Simulation summary

| crystal | space group | system | theory | remark | result |
|---|---|---|---|---|---|
| I-AuBr | I41/amd | - | r²SCANh | - | computed band gap 2.69 eV |
| TiNbRh4 | F-43m | in the TiNbCo4 lattice | DFT-PBEsol | - | computed band gap 0.00 eV |
| ordered Sn0.125Si0.375Ge0.5 | Pmm2 | - | DFT-PBE | doubtful: it includes the strain energy of another functional's geometry | ΔE_f 0.07 eV per atom |
| Li3GaAs2Mo2O14 | P-1 | - | DFT-PBE | - | ΔE_f -1.81 eV per atom |